Calculations on H interstitial in amorphous Ga-Zn-O (Ga:Zn = 1:2) (two H–Zn bonds (1.60 Å, 1.67 Å), first O neighbour of H at 2.58 Å, defect in the -1 charge state) with DFT-r2SCAN (remark: a learned potential made the glass; this method's wavenumbers just missed their lab check) yield a highest harmonic vibrational frequency of H of 1727 1/cm and a net atomic charge of H from Bader analysis of -0.41 e.

Calculations on hydrogen interstitial in a-InGaZnO$_{4}$ (charge -1, with H bonded to In at 1.90 Å, Zn at 2.12 Å, Ga at 2.14 Å, and 2.50 Å from the nearest O) with DFT-r2SCAN (remark: a learned potential made the glass; this method's wavenumbers just missed their lab check) yield a highest harmonic vibrational frequency of H of 1284 1/cm and a net atomic charge of H from Bader analysis of -0.50 e.

Calculations on an O vacancy holding one H in amorphous In-W oxide (In:W = 14:1) (charge -1, with H bonded to W at 1.76 Å, In at 2.30 Å, and 2.29 Å from the nearest O) with DFT-r2SCAN (remark: a learned potential made the glass; this method's wavenumbers just missed their lab check) yield a highest harmonic vibrational frequency of H of 1702 1/cm and a net atomic charge of H from Bader analysis of -0.40 e.

With DFT-r2SCAN, we obtain for a single H trapped at an O vacancy in amorphous In–Ga–O with an In:Ga cation ratio of 1:5 (two H–Ga bonds (1.54 Å, 1.93 Å), first O neighbour of H at 2.29 Å, defect in the -1 charge state) (remark: a learned potential made the glass; this method's wavenumbers just missed their lab check) a highest harmonic vibrational frequency of H of 2064 1/cm and a net atomic charge of H from Bader analysis of -0.42 e.

Calculations on hydrogen-occupied oxygen vacancy (one H) in a-In-Ga-Zn-O, metal atomic ratio In:Ga:Zn = 1:4:1 (q = +1, H–Zn = 1.72 Å, H–In = 1.90 Å, nearest O at 2.67 Å from H) with DFT-r2SCAN (remark: a learned potential made the glass; this method's wavenumbers just missed their lab check) yield a highest harmonic vibrational frequency of H of 1424 1/cm and a net atomic charge of H from Bader analysis of -0.44 e.

With DFT-r2SCAN, we obtain for a-In-Ga-Zn-O (In:Ga:Zn = 1:3:6) containing an H_i defect (two H–Zn bonds (1.57 Å, 1.88 Å), first O neighbour of H at 2.35 Å, defect in the -1 charge state) (remark: a learned potential made the glass; this method's wavenumbers just missed their lab check) a highest harmonic vibrational frequency of H of 1796 1/cm and a net atomic charge of H from Bader analysis of -0.41 e.

Calculations on an O vacancy holding one H in amorphous In-Zn oxide (In:Zn = 1:5) (charge -1, with H bonded to Zn at 1.73 Å, In at 1.82 Å, Zn at 2.16 Å, and 2.50 Å from the nearest O) with DFT-r2SCAN (remark: a learned potential made the glass; this method's wavenumbers just missed their lab check) yield a highest harmonic vibrational frequency of H of 1452 1/cm and a net atomic charge of H from Bader analysis of -0.43 e.

Calculations on a single H trapped at an O vacancy in amorphous In–Sn–O with an In:Sn cation ratio of 9:1 (q = +1, H–Sn = 1.81 Å, H–In = 2.07 Å, nearest O at 2.43 Å from H) with DFT-r2SCAN (remark: a learned potential made the glass; this method's wavenumbers just missed their lab check) yield a highest harmonic vibrational frequency of H of 1656 1/cm and a net atomic charge of H from Bader analysis of -0.46 e.